DFT results

formula  space group  method  largest local moment [Bohr magnetons]  magnetic polarization J [T]  magnitude of the spin polarisation of the Fermi-level density of states [%]  ferromagnetic stabilization energy relative to the lowest competing magnetic order [meV per magnetic atom]
Cr2NH  P63/mmc  r2SCAN meta-GGA  0.95  0.00  0.0  -23